| crystal | symmetry | functional | result |
|---|---|---|---|
| NbHfY2N4 | No. 10 | r2SCAN | imaginary part of the dielectric constant due to interband transitions at 0.5 eV 36; imaginary part of the dielectric constant due to interband transitions at 0.75 eV 23; imaginary part of the dielectric constant due to interband transitions at 1 eV 30; imaginary part of the dielectric constant due to interband transitions at 1.25 eV 20; imaginary part of the dielectric constant due to interband transitions at 1.5 eV 10; imaginary part of the dielectric constant due to interband transitions at 2 eV 5.3 |
| TaFe9Al2 | P4/mmm | r2SCAN | imaginary part of the dielectric constant due to interband transitions at 0.5 eV 60; imaginary part of the dielectric constant due to interband transitions at 0.75 eV 56; imaginary part of the dielectric constant due to interband transitions at 1 eV 45; imaginary part of the dielectric constant due to interband transitions at 1.25 eV 44; imaginary part of the dielectric constant due to interband transitions at 1.5 eV 41; imaginary part of the dielectric constant due to interband transitions at 2 eV 31 |
| AgPdBa3 | No. 63 | r2SCAN | imaginary part of the dielectric constant due to interband transitions at 0.5 eV 46; imaginary part of the dielectric constant due to interband transitions at 0.75 eV 29; imaginary part of the dielectric constant due to interband transitions at 1 eV 23; imaginary part of the dielectric constant due to interband transitions at 1.25 eV 19; imaginary part of the dielectric constant due to interband transitions at 1.5 eV 14; imaginary part of the dielectric constant due to interband transitions at 2 eV 8.4 |
| La8CoIr2 | C2/m | r2SCAN | imaginary part of the dielectric constant due to interband transitions at 3 eV 9.6; imaginary part of the dielectric constant due to interband transitions at 5 eV 6.0 |
| Ca5Sb3O | I4/mcm | r²SCAN+rVV10 | imaginary part of the dielectric constant due to interband transitions at 3 eV 12; imaginary part of the dielectric constant due to interband transitions at 5 eV 7.5 |
| Pa | Fm-3m | r2SCAN | imaginary part of the dielectric constant due to interband transitions at 3 eV 20; imaginary part of the dielectric constant due to interband transitions at 5 eV 9.2 |
| Ga4Ir2NiCa | No. 166 | r2SCAN | imaginary part of the dielectric constant due to interband transitions at 0.5 eV 51; imaginary part of the dielectric constant due to interband transitions at 0.75 eV 33; imaginary part of the dielectric constant due to interband transitions at 1 eV 23; imaginary part of the dielectric constant due to interband transitions at 1.25 eV 24; imaginary part of the dielectric constant due to interband transitions at 1.5 eV 19; imaginary part of the dielectric constant due to interband transitions at 2 eV 18 |
| Hg3Li8 | No. 166 | r2SCAN | imaginary part of the dielectric constant due to interband transitions at 0.5 eV 97; imaginary part of the dielectric constant due to interband transitions at 0.75 eV 43; imaginary part of the dielectric constant due to interband transitions at 1 eV 24; imaginary part of the dielectric constant due to interband transitions at 1.25 eV 14; imaginary part of the dielectric constant due to interband transitions at 1.5 eV 6.9; imaginary part of the dielectric constant due to interband transitions at 2 eV 2.8 |